According to DFT (r2SCAN), the lead uranium oxide Pb3UO6 in Pnma, no. 62 has a ρ of 9.00 g cm⁻³, a decomposition energy (negative if stable) of -17 meV/atom and a cohesive energy Ec of 5.21 eV/atom.

At the an optimally tuned hybrid with spin-orbit coupling level, AgF4OV in P2_1/c, no. 14 shows a theoretical energy band gap of 5.30 eV.

At the G₀W₀@r2SCAN (with r2SCAN's spin-orbit coupling added) level, As4Si2Sr3 in C2/c, no. 15 shows a theoretical lowest direct energy gap at the G0W0 level including spin–orbit interaction of 1.87 eV and a theoretical minimum direct gap minus fundamental gap from G0W0 with spin-orbit coupling of 0.00 eV.

According to r2SCAN+rVV10, without spin-orbit coupling, over all directions, orthorhombic LaScO3 in Pnma has a conduction-band effective mass of 1.45 mₑ.